Computed values

B3LYP-D4/C-PCM run on first-order saddle point for water cleavage of the Sn-O bond of Sn(OH)3-OSn(OH)3 (a cluster model of SnO2) in the aqueous phase, 4 further explicit waters, in pure water, hydrolysis; at this point: Sn-O breaks and H transfer finished: Sn-O distance (bond to the leaving group) = 2.610 Å, magnitude of the imaginary frequency = 562 cm-1